Computed values

An ordered monolayer of the carboxylic acid C7H6O2 (R-COOH → RCOO* + ½ H2, R = phenyl) on bare Pt(111) surface was studied in rev-vdW-DF2 (remark: not checked against measurements; a small difference, which magnifies errors), where its differential reaction energy per molecule from 3.75 to 4.28 molecules/nm² (negative = favorable) equals -1.1 eV and its differential reaction energy per molecule from 4.28 to 5.00 molecules/nm² (negative = favorable) equals -0.8 eV. Within optB88-vdW on rev-vdW-DF2 geometries, an ordered monolayer of the thiol C12H23F3S (R-SH → RS* + ½ H2, R = 12,12,12-trifluorododecyl) on bare Al(111) surface (remark: not checked against measurements; a thicker slab binds a little more weakly; a small difference, which magnifies errors) is found to have a differential reaction energy per molecule from 3.63 to 4.15 molecules/nm² (negative = favorable) of -2.2 eV and a differential reaction energy per molecule from 4.15 to 4.84 molecules/nm² (negative = favorable) of -2.1 eV. Within optB88-vdW on rev-vdW-DF2 geometries, an ordered monolayer of C6H6O (R-OH → RO* + ½ H2, R = phenyl) on bare Ir(111) surface (remark: not checked against measurements; a thicker slab probably binds a little more strongly; a small difference, which magnifies errors; at one density or more, a ring has leant over, and binds through its carbons) is found to have a differential reaction energy per molecule from 3.93 to 4.49 molecules/nm² (negative = favorable) of 2.7 eV.